{"formula": "Ta4AlSi", "sg": "I422", "case": "(100) surface, 6.2 Å film", "xc": "DFT-PBEsol", "work function [eV]": 4.01}
{"formula": "tetragonal ZnNiHf2N (100) surface", "sg": "P4/nmm", "case": "8.5 Å thick film", "xc": "DFT-HSE06", "work function [eV]": 3.76}